- monoclinic HfO2 (space group P21/c), interstitial Ti, charge +1, spin 1/2, about Ci symmetry, nucleus: Hf with 7 O at 2.05 to 2.24 Å, 2.96 Å from the atom with the most spin, mean of 2 alike: DD-PBE0 on HSE06 geometries (remark: hardly checked against measurements for such a metal; the isotropic part lacks core polarization) ¹⁷⁷Hf isotropic hyperfine parameter a_iso -7.13 MHz, b(¹⁷⁷Hf) in A∥ = a + 2b 1.29 MHz